Computed values

Task: estimate the DFT (LDA) result for wurtzite AlN with In on 25% of the cation sites, with the dopants confined to every second basal plane (stress-free, Al36In12N48 cell) (remark: the same calculation in r2SCAN+rVV10 missed its lab check).
Answer: kt² 4.8 %

Task: estimate the DFT (r2SCAN) result for w-Al0.75Sc0.25N with 6.25% O on the anion sublattice and 2.08% compensating vacancies on the cation sublattice ((0001) film at 0% biaxial strain, one quasi-random Al35Sc12N45O3 cell) (remark: the same calculation in r2SCAN+rVV10 missed its lab check).
Answer: kt² 13.1 %

Q: What does DFT (PBEsol) give for wurtzite AlN doped with Hf (6.25% of cation sites), charge-compensated by cation vacancies (2.08% of cation sites) ((0001) film at +3% biaxial strain, one quasi-random Al44Hf3N48 cell) (remark: the same calculation in r2SCAN+rVV10 missed its lab check)?
A: The kt² is 26.1 %.

Q: What does DFT (r2SCAN) give for wz-GaN with a cation-site Lu concentration of 16.7% ((0001) film at -2% biaxial strain, one quasi-random Ga40Lu8N48 cell) (remark: not checked against measurements)?
A: The kt² is 1.6 %.

Q: What does DFT (LDA) give for wurtzite Al0.67Sc0.33N with As on 2.08% of the anion sites (stress-free, one quasi-random Al32Sc16N47As cell) (remark: the same calculation in r2SCAN+rVV10 missed its lab check)?
A: The kt² is 22.3 %.

Q: What does r2SCAN+rVV10 give for wurtzite GaN with Er on 8.33% of the cation sites (stress-free, one quasi-random Ga44Er4N48 cell) (remark: not checked against measurements)?
A: The kt² is 3.3 %.

Q: What does r2SCAN+rVV10 give for wz-AlN:Zn,Zr with 16.7% Zn and 16.7% Zr as percentages of all cation sites ((0001) film at 0% biaxial strain, one quasi-random Al32Zn8Zr8N48 cell) (remark: this method missed its lab check)?
A: The kt² is 11.8 %.

Task: estimate the DFT (LDA) result for wz-GaN with a cation-site B concentration of 4.17% ((0001) film at -1% biaxial strain, one quasi-random Ga46B2N48 cell) (remark: not checked against measurements).
Answer: kt² 1.0 %

Q: What does r2SCAN+rVV10 give for wurtzite AlN alloyed with In at 8.33% of cation sites, where In-containing and In-free basal cation planes alternate (stress-free, Al44In4N48 cell) (remark: this method missed its lab check)?
A: The kt² is 6.1 %.

Task: estimate the DFT (LDA) result for wz-ZnO with a cation-site Mg concentration of 50% ((0001) film at -2% biaxial strain, one quasi-random Zn24Mg24O48 cell) (remark: not checked against measurements).
Answer: kt² 8.8 %

Q: What does DFT (r2SCAN) give for wurtzite Ga0.75Sc0.25N with Al on 25% of the cation sites (stress-free, one quasi-random Ga24Sc12Al12N48 cell) (remark: not checked against measurements)?
A: The kt² is 8.8 %.

Q: What does DFT (PBEsol) give for wz-AlN:Mg,Ta with 25% Mg and 12.5% Ta as percentages of all cation sites ((0001) film at +3% biaxial strain, one quasi-random Al30Mg12Ta6N48 cell) (remark: the same calculation in r2SCAN+rVV10 missed its lab check; functionals disagree widely)?
A: The kt² is 51.0 %.